Crystal & Symmetry & System & Method & Remark & Result \\
\hline
AgCd$_{2}$InS$_{4}$ & I-42m, no. 121 & Mn incorporated on the In sublattice (Mn$_\text{In}$) & HSE06 & - & transition level above valence band (0/-1) 0.44 eV; transition level below conduction band (0/-1) 1.32 eV \\
brannerite-type MgV$_{2}$O$_{6}$ & C2/m, no. 12 & vanadium on the Mg site & r2SCAN with HSE06 band edges & - & transition level above valence band (+2/+1) 2.02 eV; transition level below conduction band (+2/+1) 2.13 eV; transition level above valence band (+1/0) 3.00 eV; transition level below conduction band (+1/0) 1.15 eV \\
Zn2VN3 & Cmc21 & Si on V's site & r2SCAN with HSE06 band edges & further charges may be stable & transition level above valence band (0/-1) 0.34 eV; transition level below conduction band (0/-1) 2.01 eV \\
ordered Hf$_{0.5}$Zr$_{0.5}$O$_{2}$ & Pc, no. 7 & Al–Sc defect pair (Al$_\text{Hf}$–Sc$_\text{Hf}$), ordered alloy & HSE06 & the host may rearrange around Al_Hf–Sc_Hf(0) & transition level above valence band (0/-2) 1.59 eV; transition level below conduction band (0/-2) 3.99 eV \\
ZnGaAlO4 & Imma & interstitial H & r2SCAN with HSE06 band edges & - & transition level above valence band (+1/-1) 4.29 eV; transition level below conduction band (+1/-1) 0.80 eV \\
Ge$_{2}$ON$_{2}$ & Cmc2$_{1}$, no. 36 & F incorporated on the O sublattice (F$_\text{O}$) & DD-RSH-CAM & - & transition level above valence band (+1/-1) 4.21 eV; transition level below conduction band (+1/-1) 1.50 eV \\
SrS$_{3}$ & P-42$_{1}$m, no. 113 & As incorporated on the S sublattice (As$_\text{S}$), multiplicity 2, Wyckoff letter c, fractional position 0, 0.5, 0.19 & DD-RSH-CAM & - & transition level above valence band (+1/0) 0.72 eV; transition level below conduction band (+1/0) 2.32 eV; transition level above valence band (0/-1) 1.60 eV; transition level below conduction band (0/-1) 1.45 eV \\
cubic AlAs & - & As on the Al site (As$_\text{Al}$) & HSE06 & - & transition level above valence band (+2/+1) 0.68 eV; transition level below conduction band (+2/+1) 1.41 eV; transition level above valence band (+1/0) 1.15 eV; transition level below conduction band (+1/0) 0.94 eV \\
bismuthinite (Bi$_{2}$S$_{3}$) & - & S vacancy defect (v$_\text{S}$), multiplicity 4, Wyckoff letter c, fractional position 0.21, 0.25, 0.31 & r2SCAN+rVV10 with HSE06 band edges & further charges may be stable & transition level above valence band (+2/0) 1.55 eV; transition level below conduction band (+2/0) 0.44 eV \\
SrAs$_{2}$O$_{6}$ & P-31m, no. 162 & W incorporated on the As sublattice (W$_\text{As}$) & HSE06 & - & transition level above valence band (+1/0) 3.44 eV; transition level below conduction band (+1/0) 2.15 eV \\
Ba(BF$_{4}$)$_{2}$ & C2/m, no. 12 & native F interstitial (F$_\text{i}$) & HSE06 & - & transition level above valence band (+1/0) 1.70 eV; transition level below conduction band (+1/0) 8.93 eV; transition level above valence band (0/-1) 3.04 eV; transition level below conduction band (0/-1) 7.59 eV \\
ordered CuInSe$_{1.5}$S$_{0.5}$ & C2, no. 5 & Cu vacancy defect (v$_\text{Cu}$) & HSE06 & - & transition level above valence band (0/-1) 0.04 eV; transition level below conduction band (0/-1) 0.84 eV \\